Simulation summary

We ran LDA on r2SCAN+rVV10 geometries on a freestanding ZrO2 membrane with (111) faces and 6 cation layers, derived from the monoclinic P21/c polymorph (bare surfaces, 1 Al_Zr paired with 1 H_i per 49 Å² of cell area, dopants in the cation layer just below the surface) (remark: not checked against measurements) and found that its Al doping energy ΔE with uptake of corundum Al2O3 and H2O and release of m-ZrO2 is 0.593 eV per Al and its vacuum-level offset of the doped film minus that of the undoped film (dopant-side face relative to the opposite face) is 0.21 eV.